First-principles data

Ge in Al26Ga20B2N48 at +1% strain by HSE (32% exact exchange) => energy relative to the unstrained binaries 79 meV per cation